{"compound": "tetragonal Ba2Zn3As2O2", "space_group": "I4/mmm", "method": "HSE06 with spin–orbit coupling", "a-axis Seebeck coefficient αa (undoped, T = 600 K) [uV/K]": -335, "a-axis Seebeck coefficient αa (undoped, T = 900 K) [uV/K]": -239, "intrinsic Scc(600 K) [uV/K]": -672, "intrinsic Scc(900 K) [uV/K]": -584}
{"compound": "Ag2InBSe4", "space_group": "I-4", "method": "HSE06 with spin–orbit coupling", "intrinsic S at 900 K [uV/K]": -611}
{"compound": "orthorhombic Hf2ZrN4", "space_group": "Cmcm", "method": "r2SCAN with spin–orbit coupling", "remark": "The undoped crystal's own electrons and holes change the coefficient by 10 μV/K or more up to 10¹⁸ per cm³ at 300 K, up to 10¹⁹ at 600 K and up to 10²⁰ at 900 K, and the second set's often at heavier doping and lower temperature too. Those values, of which some even have their sign reversed, hang on the gap, and on giving electrons and holes the same relaxation time. r2SCAN usually makes a gap too narrow. HSE06 gives these bands a gap of 0.72 eV", "intrinsic Scc(300 K) [uV/K]": 152, "intrinsic Scc(600 K) [uV/K]": 126, "intrinsic Scc(900 K) [uV/K]": 113}
{"compound": "BiAuOS", "space_group": "C2/m", "method": "HSE06 with spin–orbit coupling", "intrinsic S at room temperature [uV/K]": 76, "intrinsic S at 600 K [uV/K]": 57, "intrinsic S at 900 K [uV/K]": 45}